First-principles data

AgCuTh2N2Se2 (Pccm), (010) surface, slab: large by the study of adsorption in HSE06+D4 (starting from r2SCAN's structures) => CO adsorption energy (HSE06+D4) -0.44 eV